With HSE06 ΔSCF on r2SCAN+rVV10 geometries, we obtain for an N atom (in C8H24N4Ta; bonded to 2 C and Ta; accepting an H bond from N; one of 4 alike) of the adsorbed product of the step N-H* + Ta(NMe2)5 → N-Ta(NMe2)4* + HNMe2 on β-Si3N4(0001) with 6.0 NH2 and 6.0 NH per nm² (coverage 0.67 per nm²) (remark: its lab check passed, but had no case like this; the product may have lower forms) an EB(N 1s) (adsorbate-free surface E_vac = 0, calibrated to one experimental line) of 401.68 eV and a binding energy offset of the nitrogen 1s photoemission peak from the substrate's own peak of 1.25 eV.